Computed values

Zr diffusion along the coincidence-site-lattice interface between Cu(111) and β-Si3N4(0001), domain-matched at 9:1 surface unit cells, 0° twist, Si3N4 carrying strains of -0.3% and -0.3% by RPBE (remark: the same calculation in r2SCAN missed its lab check; an idealized interface) => substitutional zirconium energy relative to the most stable zirconium state there 0.17 eV, ΔE of the Zr interstitial or interstitialcy vs. the most stable Zr configuration there 0.35 eV